Computed values

DFT-PBEsol run on zinc-blende AlP (space group F-43m), +2.4% uniaxial strain along [111] finished: atomic volume = 20.8 Å³ per atom